When Sr3GaAlSi2 (Imm2) is calculated with r²SCAN, the plasma frequency is 2.39 eV, the root-mean-square Fermi velocity is 4.64 ×10⁵ m/s, the ρ0λ product is 41.8 ×10⁻¹⁶ Ω m², the lowest Drude plasma frequency is 0.85 eV, the maximum plasma frequency is 3.10 eV and the resistivity scaling figure of merit ρλ for the best axis is 23.9 ×10⁻¹⁶ Ω m².

When hexagonal TiMnSn (P6_3/mmc) is calculated with r²SCAN, the plasma frequency is 4.23 eV, the root-mean-square Fermi velocity is 4.54 ×10⁵ m/s, the ρ0λ product is 13.7 ×10⁻¹⁶ Ω m², the lowest Drude plasma frequency is 3.43 eV, the maximum plasma frequency is 5.50 eV and the resistivity scaling figure of merit ρλ for the best axis is 9.52 ×10⁻¹⁶ Ω m².

When orthorhombic UScPo3 (Cmcm) is calculated with r²SCAN+rVV10, the plasma frequency is 0.71 eV, the root-mean-square Fermi velocity is 2.63 ×10⁵ m/s, the ρ0λ product is 272 ×10⁻¹⁶ Ω m², the lowest Drude plasma frequency is 0.51 eV, the maximum plasma frequency is 0.99 eV and the resistivity scaling figure of merit ρλ for the best axis is 147 ×10⁻¹⁶ Ω m².

We ran r²SCAN on BaSrAuIn (Amm2) and found that its plasma frequency is 3.36 eV, its root-mean-square Fermi velocity is 4.58 ×10⁵ m/s, its ρ0λ product is 21.3 ×10⁻¹⁶ Ω m², its lowest Drude plasma frequency is 2.15 eV, its maximum plasma frequency is 4.04 eV and its resistivity scaling figure of merit ρλ for the best axis is 14.7 ×10⁻¹⁶ Ω m².